r²SCAN gives Ba$_{3}$Sr$_{2}$Si$_{2}$N$_{6}$ [#15] (for T = 300 K) a lattice thermal conductivity of 2.1 W/(m K), an isotopically pure lattice thermal conductivity of 2.1 W/(m K), a lattice thermal conductivity in 100 nm grains of 1.6 W/(m K), a lattice thermal diffusivity of 1.2 mm²/s, an isochoric heat capacity of 1.78 MJ/(m³ K) and a heat capacity weighted anharmonic linewidth percent of frequency of 1.8.
r2SCAN+rVV10 gives CdIn$_{2}$SiAs$_{4}$ [#121] (for T = 600 K) a lattice thermal conductivity of 3.8 W/(m K), an isotopically pure lattice thermal conductivity of 3.8 W/(m K), a lattice thermal conductivity in 100 nm grains of 2.0 W/(m K), a lattice thermal diffusivity of 2.4 mm²/s, an isochoric heat capacity of 1.57 MJ/(m³ K) and a heat capacity weighted anharmonic linewidth percent of frequency of 2.3.
r²SCAN predicts that CaLa2S4 [I-42d] (at 600 K) has a lattice thermal conductivity of 0.95 W/(m K), an isotopically pure lattice thermal conductivity of 0.96 W/(m K), a lattice thermal conductivity in 100 nm grains of 0.85 W/(m K), a lattice thermal diffusivity of 0.55 mm²/s, an isochoric heat capacity of 1.73 MJ/(m³ K) and a heat capacity weighted anharmonic linewidth percent of frequency of 5.8.
r²SCAN gives ScHfTaO$_{6}$ [#102] (for T = 300 K) a lattice thermal conductivity of 10 W/(m K), an isotopically pure lattice thermal conductivity of 10 W/(m K), a lattice thermal conductivity in 100 nm grains of 6.2 W/(m K), a lattice thermal diffusivity of 3.8 mm²/s, an isochoric heat capacity of 2.61 MJ/(m³ K) and a heat capacity weighted anharmonic linewidth percent of frequency of 2.0.
r2SCAN+rVV10 gives tetragonal bismuthyl iodide (for T = 300 K) a lattice thermal conductivity of 2.7 W/(m K), an isotopically pure lattice thermal conductivity of 2.7 W/(m K), a lattice thermal conductivity in 100 nm grains of 2.1 W/(m K), a lattice thermal diffusivity of 1.7 mm²/s, an isochoric heat capacity of 1.55 MJ/(m³ K) and a heat capacity weighted anharmonic linewidth percent of frequency of 4.1.
r²SCAN gives CuGa$_{3}$P$_{2}$Se$_{2}$ [#115] (for T = 600 K) a lattice thermal conductivity of 4.7 W/(m K), an isotopically pure lattice thermal conductivity of 4.7 W/(m K), a lattice thermal conductivity in 100 nm grains of 2.6 W/(m K), a lattice thermal diffusivity of 2.4 mm²/s, an isochoric heat capacity of 1.92 MJ/(m³ K) and a heat capacity weighted anharmonic linewidth percent of frequency of 3.2.
r²SCAN gives MgGe(PO$_{4}$)$_{2}$ [#12] (for T = 300 K) a lattice thermal conductivity of 9.9 W/(m K), an isotopically pure lattice thermal conductivity of 10 W/(m K), a lattice thermal conductivity in 100 nm grains of 6.8 W/(m K), a lattice thermal diffusivity of 4.0 mm²/s, an isochoric heat capacity of 2.50 MJ/(m³ K) and a heat capacity weighted anharmonic linewidth percent of frequency of 1.6.
r2SCAN+rVV10 predicts that CrMoSe$_{4}$ [#187] (for T = 600 K) (remark: metallic, and in good metals electrons carry most of the heat; the lattice part leaves out scattering by electrons, so may be too high) has a lattice thermal conductivity of 13 W/(m K), an isotopically pure lattice thermal conductivity of 13 W/(m K), a lattice thermal conductivity in 100 nm grains of 8.2 W/(m K), a lattice thermal diffusivity of 6.4 mm²/s, an isochoric heat capacity of 1.97 MJ/(m³ K) and a heat capacity weighted anharmonic linewidth percent of frequency of 1.2.
r2SCAN+U gives FeOsO$_{4}$ [#109] (for T = 300 K) a lattice thermal conductivity (a) of 16 W/(m K), a lattice thermal conductivity (b) of 16 W/(m K) and a lattice thermal conductivity (c) of 17 W/(m K).
r2SCAN+U predicts that Mg$_{6}$ZnVO$_{8}$ [#123] (for T = 300 K) has a lattice thermal conductivity of 23 W/(m K), an isotopically pure lattice thermal conductivity of 24 W/(m K), a lattice thermal conductivity in 100 nm grains of 10 W/(m K), a lattice thermal diffusivity of 6.9 mm²/s, an isochoric heat capacity of 3.32 MJ/(m³ K) and a heat capacity weighted anharmonic linewidth percent of frequency of 1.2.
r²SCAN predicts that chalcopyrite zinc germanium dinitride (for T = 300 K) has a lattice thermal conductivity (a) of 62 W/(m K), a lattice thermal conductivity (b) of 62 W/(m K) and a lattice thermal conductivity (c) of 69 W/(m K).
r²SCAN predicts that Zr$_{5}$Ge$_{4}$ [#92] (for T = 600 K) (remark: metallic, and in good metals electrons carry most of the heat; the lattice part leaves out scattering by electrons, so may be too high) has a lattice thermal conductivity of 2.5 W/(m K), an isotopically pure lattice thermal conductivity of 2.5 W/(m K), a lattice thermal conductivity in 100 nm grains of 2.0 W/(m K), a lattice thermal diffusivity of 1.2 mm²/s, an isochoric heat capacity of 2.11 MJ/(m³ K) and a heat capacity weighted anharmonic linewidth percent of frequency of 1.1.